Computed values

According to r2SCAN+rVV10, a substrate-free Hf0.5Zr0.5O2 film with a thickness of 6 cation layers, cut parallel to the (100) plane of the polar Pca21 crystal (polar axis c, Hf and Zr in alternate planes, 1×2 cell, bare, doped with 1 Ta for Hf and 1 N for O per 51 Å² cell, dopants in the outermost cation layer at the face with the lower vacuum level before doping) (remark: this method missed its lab check; the doped film is only metastable; the doped film is only metastable with the dopants in the middle) has a ΔE_seg from the slab center, negative if favorable of -0.700 eV per Ta.